a-Ta2O5 with an OH site density of 4.7 sites/nm², reaction C4H12NOSi* + H* → C4H13NOSi at a full inhibitor layer of bis(dimethylamino)dimethylsilane (bound by SiMe2(NMe2)2 + H* → SiC4H12N* + C2H7N; 3.1 per nm²), 1.27 nm² cell; r²SCAN+rVV10 (remark: one patch of a glass that a learned potential made; the slab has a lower form); q_Bader of the reacting Ta atom at the transition state: 3.07 e; q_Bader of the reacting H atom at the transition state: 0.65 e